When WCo2Ni (space group I-4m2) is calculated with PBEsol+SOC, the near-Fermi-level density of states (DOS, window half-width ≈ 0.2 eV) is 1.151 states/eV per atom, the largest atomic spin magnetic moment is 0.660 μB and the largest absolute orbital contribution to an atom's magnetic moment is 0.052 μB.

When tetragonal Sr₂MgZnBi₄ (space group No. 119) is calculated with DFT (LDA), the atomic volume is 29 Å³/atom.

We ran rVV10 on the Se_I defect (site 3 of 3) in triclinic W₂O₃I₄ (space group No. 2) (1 in every 16 substituted) (remark: doubtful: the cell isn't fully relaxed) and found that its substitution energy is 2.2 eV.

We ran r2SCAN+SOC on a neutral Sb-on-Ta antisite in Zr5TaSb2 (space group C2/c) (32-atom cell, from the pure elements) (remark: doubtful: it includes the strain energy of another functional's geometry) and found that its energy of formation is -2.0 eV.